| Compound | System | Theory | Remark | q (stable for all E$_{F}$ in the bixbyite In$_{2}$O$_{3}$ gap) [e] |
|---|---|---|---|---|
| Al on In's site near the interface of amorphous Al2O3 on bixbyite In2O3(001) | 3.7 Å into the bixbyite In2O3 from interface 1 | TASK | one site in one model; shallow levels aren't counted | 0.00 |